Li5Ni [P-62m]
functional: DFT-HSE06
electronic density of states near the Fermi level (within about 0.2 eV): 0.308 states/eV per atom

TaRh2Ni [P4/mmm]
functional: DFT-r2SCAN
electronic density of states near the Fermi level (within about 0.2 eV): 0.822 states/eV per atom
average Fermi velocity: 2.774 10⁵ m/s

Cu2CdGeTe4 [I-42m], -1.6% strain applied along the [001] axis
functional: DFT-r2SCAN
remark: doubtful: the gap is so narrow that the bands may be crossed or inverted
computed direct gap Eg,dir: 0.153 eV

Mg3Rh2Au [Cmmm]
functional: r2SCAN+rVV10
electronic density of states near the Fermi level (within about 0.2 eV): 0.231 states/eV per atom

FeCo2Sn4 [I4/mmm]
functional: MACE-MPA-0 (machine-learned potential)
remark: without LO-TO splitting
highest optical phonon frequency at Γ: 196 cm-1

Hf4S3Se2Te3 [P3m1]
functional: SCAN
electronic density of states near the Fermi level (within about 0.4 eV): 0.338 states/eV per atom

WN2 [P-6m2], -2.4% equibiaxial strain in (10-10)
functional: DFT-PBEsol
low-frequency dielectric constant: 13

TiPt6Pd [P4/mmm]
functional: r2SCAN+SOC
atomic volume: 15 Å3/atom